Computed values

[DFT-r2SCAN] La2Ni3AlGe4 (#115): distance between the nearest nickel and germanium atoms = 2.41 Å, distance between the nearest aluminum and germanium atoms = 2.55 Å, distance between the nearest lanthanum and germanium atoms = 3.18 Å